{"formula": "AlIn2GaAsP3", "sg": "No. 8", "xc": "MS2", "remark": "doubtful: it includes the strain energy of another functional's geometry", "mixing enthalpy with respect to P-42m AlIn2GaAs4 and P-42m AlIn2GaP4 [meV atom⁻¹]": 4.914}